- niobium nitride (NbN) (space group P-6m2), fluorine trapped by the nitrogen vacancy, F coordination: 6 Nb + 8 N: PBEsol on rescaled r2SCAN geometries (remark: not checked against measurements) binding energy of interstitial F to the vacancy (positive if they attract, without zero-point energy) 3.82 eV, binding energy of interstitial F to the vacancy (positive if they attract, with zero-point energy from r2SCAN) 3.87 eV
- tungsten disilicide (WSi2) (space group I4/mmm), fluorine trapped by the tungsten vacancy, F at a site neighboring 1 Si: PBEsol on rescaled r2SCAN geometries (remark: not checked against measurements) binding energy of interstitial F to the vacancy (positive if they attract, without zero-point energy) 4.47 eV, binding energy of interstitial F to the vacancy (positive if they attract, with zero-point energy from r2SCAN) 4.48 eV
- ruthenium dioxide (RuO2) (space group P42/mnm), fluorine trapped by the ruthenium vacancy, F environment: 2 Ru + 2 O, off-lattice host O: PBEsol on rescaled r2SCAN geometries (remark: not checked against measurements; run without spin, though r2SCAN would give the crystal moments) binding energy of interstitial F to the vacancy (positive if they attract, without zero-point energy) 1.88 eV, binding energy of interstitial F to the vacancy (positive if they attract, with zero-point energy from r2SCAN) 1.89 eV
- rhenium (Re) (space group P63/mmc), F at a vacancy trap site, F at a site neighboring 3 Re: DFT (r2SCAN) (remark: not checked against measurements) binding energy of interstitial F to the vacancy (positive if they attract, without zero-point energy) 3.49 eV, binding energy of interstitial F to the vacancy (positive if they attract, with zero-point energy) 3.53 eV